Computed values

When VZn₃ [P6₃/mmc] is calculated with r²SCAN, the calculated energy gap is 0.0 eV.
When Rb₂LiAlF₆ [P-3m1] (-2% biaxial strain in the (11-20) plane) is calculated with PBEsol, the strain energy is 2.553 meV/atom and the average in-plane normal stress (+ tensile, − compressive) is -1.455 GPa.
When HgHfPd [P4/nmm] is calculated with r2SCAN+SOC, the calculated energy gap is 0.0 eV.
We ran r2SCAN+SOC on BaEuIr₂Ge₆ [Amm2] and found that its magnetization M is 0.7 μ_B/atom.
We ran r²SCAN on Ru₄NiAl₅ [P4/mmm] and found that its V/N is 13 Å³/atom.
We ran HSE06 on Ti₂VSi₂ [P4/mbm] and found that its V/N is 14 Å³/atom.
We ran PBEsol on SrAu₆F₈ [R-3] and found that its minimum optical phonon frequency ω_min at the Γ point (imaginary modes negative) is -122.3 cm^-1.
When Ti₂Cr [Cmcm] (+2.4% uniaxial strain along [010], other dimensions held) is calculated with MN15-L, the mean density of states in a window of roughly ±0.2 eV centred on EF is 1.350 states/eV per atom.
When Li₂AlIrO₄ [P2/m] (+2% biaxial strain in the (100) plane, other dimensions held) is calculated with PBEsol, the minimum optical phonon frequency ω_min at the Γ point (imaginary modes negative) is 99.64 cm^-1, the one-third of the trace of the high-frequency dielectric tensor is 4.593 and the long-wavelength refractive index n∞ averaged over polarisation directions is 2.143.
When InPO₂S₂ [P1] is calculated with MS2, the calculated energy gap is 2.8 eV.
When Ca2CdZnSe4 [R3m] is calculated with LDA, the V/N is 29 Å³/atom.
When Zr₂RuSi₂ [Immm] (+1% uniaxial strain along [001]) is calculated with PET-OMat-S (machine-learned potential), the V/N is 17 Å³/atom.
When GaAlB₂Sb₄ [Cm] is calculated with rev-vdW-DF2 (remark: doubtful: the gap is so narrow that the bands may be crossed or inverted), the calculated energy gap is 0.1 eV.
We ran HSE12s+SOC on Y2In2S [R-3m] and found that its calculated energy gap is 0.0 eV.
When GaBAsSb [Cc] is calculated with HISS, the V/N is 20 Å³/atom.
We ran PBEsol on NbV₅ [P-3m1] and found that its mean density of states in a window of roughly ±0.2 eV centred on EF is 1.600 states/eV per atom, its polycrystalline shear modulus in the Voigt-Reuss-Hill approximation is 40.91 GPa, its VRH-averaged elastic modulus E is 114.5 GPa, its C11 is 243.1 GPa, its C12 is 159.8 GPa and its C13 is 172.1 GPa.